DFT results

zinc-blende ZnSe (space group F$\bar{4}$3m)
functional: vdW-DF-cx
E$_{form}$: -0.66 eV atom⁻¹
observed: formation enthalpy -164.54 kJ/mol (298 K)